Computed values

* manganese vanadium sulfide (MnVS4) (space group P2/m): r²SCAN+rVV10 PDOS(E_F) of manganese 3d orbitals per eV per atom of Mn 0.065, PDOS(E_F) of vanadium 3d orbitals per eV per atom of V 0.77, PDOS(E_F) of sulfur 3p orbitals per eV per atom of S 0.15
* ScPdPt intermetallic (space group Cmcm): r2SCAN meta-GGA PDOS(E_F) of scandium 3d orbitals per eV per atom of Sc 0.43, PDOS(E_F) of palladium 4d orbitals per eV per atom of Pd 0.20, PDOS(E_F) of platinum 5d orbitals per eV per atom of Pt 0.12
* Ta4Cr3Mn (space group P4/mmm): r2SCAN meta-GGA PDOS(E_F) of tantalum 5d orbitals per eV per atom of Ta 0.34, PDOS(E_F) of chromium 3d orbitals per eV per atom of Cr 0.86, PDOS(E_F) of manganese 3d orbitals per eV per atom of Mn 0.45
* Sc2HfIr2 intermetallic (space group P-3m1): r2SCAN meta-GGA PDOS(E_F) of scandium 3d orbitals per eV per atom of Sc 0.46, PDOS(E_F) of hafnium 5d orbitals per eV per atom of Hf 0.65, PDOS(E_F) of iridium 5d orbitals per eV per atom of Ir 0.13
* Mg5Ag4Ga4 intermetallic (space group I4/m): r2SCAN meta-GGA PDOS(E_F) of silver 4d orbitals per eV per atom of Ag 0.044, PDOS(E_F) of gallium 4s orbitals per eV per atom of Ga 0.11, PDOS(E_F) of gallium 4p orbitals per eV per atom of Ga 0.38
* TaAu4Zn5 (space group P4/mmm): r2SCAN meta-GGA PDOS(E_F) of tantalum 5d orbitals per eV per atom of Ta 0.77, PDOS(E_F) of gold 5d orbitals per eV per atom of Au 0.062, PDOS(E_F) of zinc 3d orbitals per eV per atom of Zn 0.007
* Y3Mg11 intermetallic (space group Immm): r2SCAN meta-GGA PDOS(E_F) of yttrium 4d orbitals per eV per atom of Y 1.62
* lanthanum manganese arsenide (LaMnAs2) (space group I4/mmm): r2SCAN meta-GGA PDOS(E_F) of lanthanum 5d orbitals per eV per atom of La 0.63, PDOS(E_F) of lanthanum 4f orbitals per eV per atom of La 0.099, PDOS(E_F) of manganese 3d orbitals per eV per atom of Mn 1.37, PDOS(E_F) of arsenic 4s orbitals per eV per atom of As 0.020, PDOS(E_F) of arsenic 4p orbitals per eV per atom of As 0.15